With r2SCAN + Boltzmann transport, we obtain for Cl/Ir(110) (fcc) with one Cl adatom per cell (surface area per cell: 125 Å²) (remark: this method missed its lab check) a diffuseness 1 - p of electron scattering (share of drift momentum lost, 0 if specular) of 0.555, an added resistivity times thickness per surface of a thick film (averaged over current directions) of 3.88 μΩ cm nm, an added resistivity times thickness per surface of a thick film (current along [1-10]) of 2.86 μΩ cm nm, an added resistivity times thickness per surface of a thick film (current along [001]) of 4.89 μΩ cm nm, a diffuse-scattering cross-section per defect of 9.8 Å² and a rise in resistivity times thickness over the clean surface's, scaled to one defect per nm² of 0.68 μΩ cm nm. Calculations on flat, adsorbate-free fcc Cu(100) surface (primitive surface mesh) with LAK + Boltzmann transport (remark: the same calculation in r2SCAN missed its lab check) yield a diffuseness 1 - p of electron scattering (share of drift momentum lost, 0 if specular) of 0.005, an added resistivity times thickness per surface of a thick film of 0.06 μΩ cm nm, a diffuseness 1 - p of electron scattering (share of drift momentum lost, 0 if specular) (before relaxation) of 0.004 and an added resistivity times thickness per surface of a thick film (if it were fully diffuse) of 11.40 μΩ cm nm. Calculations on fluorite CoSi2(110) with one adsorbed H atom per cell (120 Å² surface cell) with PBEsol + Boltzmann transport (remark: the same calculation in r2SCAN missed its lab check on pure metals; the bare face reconstructs in this cell) yield a diffuseness 1 - p of electron scattering (share of drift momentum lost, 0 if specular) of 0.466, an added resistivity times thickness per surface of a thick film (averaged over current directions) of 7.90 μΩ cm nm, an added resistivity times thickness per surface of a thick film (current along [1-10]) of 6.04 μΩ cm nm, an added resistivity times thickness per surface of a thick film (current along [001]) of 9.80 μΩ cm nm, a diffuse-scattering cross-section per defect of 19.6 Å² and a rise in resistivity times thickness over the clean surface's, scaled to one defect per nm² of 3.32 μΩ cm nm. With LAK + Boltzmann transport, we obtain for the rough fcc Rh(111) surface with 0.25 monolayer of self-adatoms randomly distributed over lattice sites (configurational average (2 samples), supercell area A = 100 Å²) (remark: the same calculation in r2SCAN missed its lab check) a diffuseness 1 - p of electron scattering (share of drift momentum lost, 0 if specular) of 0.905 and an added resistivity times thickness per surface of a thick film of 4.68 μΩ cm nm. With LAK + Boltzmann transport, we obtain for H/Al(100) (fcc) with one H adatom per cell (surface area per cell: 128 Å²) (remark: the same calculation in r2SCAN missed its lab check) a diffuseness 1 - p of electron scattering (share of drift momentum lost, 0 if specular) of 0.169, an added resistivity times thickness per surface of a thick film of 1.95 μΩ cm nm, a diffuse-scattering cross-section per defect of 12.8 Å² and a rise in resistivity times thickness over the clean surface's, scaled to one defect per nm² of 1.49 μΩ cm nm. Calculations on CsCl-type OsAl(110) with 15.7 O atoms per nm², deposited at random and annealed (mean of 2 samples, 102 Å² surface cell) with PBEsol + Boltzmann transport (remark: the same calculation in r2SCAN missed its lab check on pure metals; the bare face reconstructs in this cell) yield a diffuseness 1 - p of electron scattering (share of drift momentum lost, 0 if specular) of 0.735, an added resistivity times thickness per surface of a thick film (averaged over current directions) of 7.97 μΩ cm nm, an added resistivity times thickness per surface of a thick film (current along [001]) of 3.89 μΩ cm nm and an added resistivity times thickness per surface of a thick film (current along [1-10]) of 12.08 μΩ cm nm. With r2SCAN + Boltzmann transport, we obtain for a (110)-oriented CsCl-type NiAl surface with extra NiAl lattice sites filled at random to a coverage of 0.75 monolayer (configurational average (2 samples), supercell area A = 93 Å²) (remark: this method missed its lab check on pure metals) a diffuseness 1 - p of electron scattering (share of drift momentum lost, 0 if specular) of 0.755, an added resistivity times thickness per surface of a thick film (averaged over current directions) of 10.45 μΩ cm nm, an added resistivity times thickness per surface of a thick film (current along [001]) of 7.78 μΩ cm nm and an added resistivity times thickness per surface of a thick film (current along [1-10]) of 13.13 μΩ cm nm. With LAK + Boltzmann transport, we obtain for Al-terminated θ-CuAl2(110) with a flat, clean surface (cut with its top layer 1.35 Å above the next (Al) layer, termination variant 1, primitive surface cell) (remark: the same calculation in r2SCAN missed its lab check on pure metals) a diffuseness 1 - p of electron scattering (share of drift momentum lost, 0 if specular) of 0.396, an added resistivity times thickness per surface of a thick film (averaged over current directions) of 5.33 μΩ cm nm, an added resistivity times thickness per surface of a thick film (current along [001]) of 4.32 μΩ cm nm, an added resistivity times thickness per surface of a thick film (current along [1-10]) of 6.33 μΩ cm nm, a diffuseness 1 - p of electron scattering (share of drift momentum lost, 0 if specular) (before relaxation) of 0.429 and an added resistivity times thickness per surface of a thick film (if it were fully diffuse) of 13.44 μΩ cm nm. With r2SCAN + Boltzmann transport, we obtain for Si-terminated A15 Mo3Si(111) with a flat, clean surface (primitive surface cell) (remark: this method missed its lab check on pure metals) a diffuseness 1 - p of electron scattering (share of drift momentum lost, 0 if specular) of 0.961, an added resistivity times thickness per surface of a thick film of 16.11 μΩ cm nm, a diffuseness 1 - p of electron scattering (share of drift momentum lost, 0 if specular) (before relaxation) of 0.960 and an added resistivity times thickness per surface of a thick film (if it were fully diffuse) of 16.76 μΩ cm nm. Calculations on bcc Mo(211) with one surface Mo vacancy per cell (surface area per cell: 146 Å²) with PBEsol + Boltzmann transport (remark: the same calculation in r2SCAN missed its lab check) yield a diffuseness 1 - p of electron scattering (share of drift momentum lost, 0 if specular) of 0.668, an added resistivity times thickness per surface of a thick film (averaged over current directions) of 7.44 μΩ cm nm, an added resistivity times thickness per surface of a thick film (current along [1-1-1]) of 6.45 μΩ cm nm, an added resistivity times thickness per surface of a thick film (current along [01-1]) of 8.43 μΩ cm nm, a diffuse-scattering cross-section per defect of 35.1 Å² and a rise in resistivity times thickness over the clean surface's, scaled to one defect per nm² of 3.91 μΩ cm nm. With PBEsol + Boltzmann transport, we obtain for Si-terminated fluorite NiSi2(111) under a thin melt-quenched Al2O3 layer (layer of 50 atoms per nm², mean of 2 samples, cut with its top layer 0.78 Å above the next (Ni) layer, 151 Å² surface cell) (remark: the same calculation in r2SCAN missed its lab check on pure metals; a learned potential made the layer) a diffuseness 1 - p of electron scattering (share of drift momentum lost, 0 if specular) of 0.674 and an added resistivity times thickness per surface of a thick film of 19.10 μΩ cm nm. Calculations on C54 TiSi2(001) with 8.3 C atoms per nm², deposited at random and annealed (mean of 2 samples, 157 Å² surface cell, with a the shortest axis and c the longest) with LAK + Boltzmann transport (remark: the same calculation in r2SCAN missed its lab check on pure metals; the bare face reconstructs in this cell) yield a diffuseness 1 - p of electron scattering (share of drift momentum lost, 0 if specular) of 0.815, an added resistivity times thickness per surface of a thick film (averaged over current directions) of 13.33 μΩ cm nm, an added resistivity times thickness per surface of a thick film (current along [100]) of 14.51 μΩ cm nm and an added resistivity times thickness per surface of a thick film (current along [010]) of 12.14 μΩ cm nm. Calculations on a fluorite NiSi2(111) slab with 4.0 Cl atoms per nm² placed at random on its Si-terminated surface and then annealed (average of 2 samples, as-cut top layer 0.78 Å above the next (Ni) layer, surface cell area 151 Å²) with LAK + Boltzmann transport (remark: the same calculation in r2SCAN missed its lab check on pure metals; the samples are probably one ordered structure) yield a diffuseness 1 - p of electron scattering (share of drift momentum lost, 0 if specular) of 0.608 and an added resistivity times thickness per surface of a thick film of 19.05 μΩ cm nm. Calculations on bcc W(110) with one adsorbed H atom per cell (114 Å² surface cell) with PBEsol+SOC + Boltzmann transport (remark: the same calculation in r2SCAN missed its lab check) yield a diffuseness 1 - p of electron scattering (share of drift momentum lost, 0 if specular) of 0.123, an added resistivity times thickness per surface of a thick film (averaged over current directions) of 1.94 μΩ cm nm, an added resistivity times thickness per surface of a thick film (current along [001]) of 1.55 μΩ cm nm, an added resistivity times thickness per surface of a thick film (current along [1-10]) of 2.33 μΩ cm nm, a diffuse-scattering cross-section per defect of 6.3 Å² and a rise in resistivity times thickness over the clean surface's, scaled to one defect per nm² of 1.00 μΩ cm nm. With PBEsol + Boltzmann transport, we obtain for D022 Al3Hf(112) roughened by 0.5 monolayer of its own atoms on random lattice sites (configurational average (2 samples), supercell area A = 116 Å²) (remark: the same calculation in r2SCAN missed its lab check on pure metals) a diffuseness 1 - p of electron scattering (share of drift momentum lost, 0 if specular) of 0.864, an added resistivity times thickness per surface of a thick film (averaged over current directions) of 22.83 μΩ cm nm, an added resistivity times thickness per surface of a thick film (current along [11-1]) of 26.62 μΩ cm nm and an added resistivity times thickness per surface of a thick film (current along [1-10]) of 19.01 μΩ cm nm. With PBEsol + Boltzmann transport, we obtain for Si-terminated MnP-type NiSi(001) with one adsorbed N atom per cell (cut with its top layer 0.59 Å above the next (Ni) layer, 103 Å² surface cell) (remark: the same calculation in r2SCAN missed its lab check on pure metals; the bare face reconstructs in this cell) a diffuseness 1 - p of electron scattering (share of drift momentum lost, 0 if specular) of 0.702, an added resistivity times thickness per surface of a thick film (averaged over current directions) of 12.18 μΩ cm nm, an added resistivity times thickness per surface of a thick film (current along [010]) of 17.47 μΩ cm nm, an added resistivity times thickness per surface of a thick film (current along [100]) of 6.86 μΩ cm nm, a diffuse-scattering cross-section per defect of 28.9 Å² and a rise in resistivity times thickness over the clean surface's, scaled to one defect per nm² of 5.02 μΩ cm nm.